First-principles data

According to r²SCAN+rVV10, tetragonal Al$_{3}$Ni$_{2}$Nb (space group P4/mmm) has a volume of 13.3 Å³ per atom.

According to hybrid DFT (HSE06), Ta3MoRu4Au4 (space group Imm2) has a volume of 16.1 Å³ per atom.

According to LDA+SOC, cubic ZnTe (space group F$\bar{4}$3m) has a computed smallest direct gap of 0.757 eV. When ZnTe (F-43m) is measured, the band gap is 2.3 eV (zincblende).

According to DFT (r2SCAN), monoclinic AlCuY (space group C2/m) has a mean distance from the Al site to its 4 nearest neighbours of 2.604 Å.

According to r²SCAN-L, rhombohedral AlB$_{3}$N$_{3}$P (space group R3m) has a formation energy of -0.68 eV per atom.

At the DFT-PBEsol level, rhombohedral Mo$_{4}$V (space group R$\bar{3}$m) shows a volume of 14.8 Å³ per atom.

At the PET-OMat-S (machine-learned potential) level, hexagonal Cu$_{5}$Au (space group P$\bar{6}$2m) (in the AuZn$_{5}$ lattice) (remark: without LO-TO splitting) shows a highest zone-center phonon frequency of 130 cm⁻¹.

According to DFT-PBEsol, tetragonal TiSr$_{2}$O$_{3}$F$_{2}$ (space group P4/nmm) has an elastic Debye temperature of 416.0 K.

At the DFT-PBEsol level, tetragonal SnMg$_{3}$Te$_{4}$ (space group P4/mmm) shows a lowest optical phonon at the zone centre (negative if imaginary) of 36.68 cm⁻¹.

At the PET-MAD-S 1.6+D3(BJ) (machine-learned potential) level, hexagonal PbCsSb (space group P6$_{3}$mc) shows a volume of 42.7 Å³ per atom.

At the rVV10 level, monoclinic SbSeCl (space group C2/m) ((100) biaxial strain, ε = +3%) shows an energy relative to the unstrained cell of 6.414 meV/atom and a mean in-plane stress, positive in tension of 1.171 GPa.

According to Stillinger-Weber (force field), monoclinic ordered Cd$_{0.25}$Zn$_{0.75}$Se$_{0.75}$Te$_{0.25}$ (space group Cm) (+3% strain along the [001] axis, no transverse cell relaxation) has a lowest optical phonon at the zone centre (negative if imaginary) of 68.59 cm⁻¹.